Simulation summary

Calculations on V_Mg-Ga_Mg in rocksalt MgO (charge +2, spin 3/2, about C2v symmetry, nucleus: Mg with 6 O at 2.00 to 2.23 Å, 2.23 Å from the atom with the most spin, mean of 2 alike) with PBEsol on HSE06 geometries (remark: the isotropic part lacks core polarization) yield an A_iso(²⁵Mg) of 0.96 MHz and a ²⁵Mg axial hyperfine parameter b (A∥ = a + 2b) of -0.17 MHz.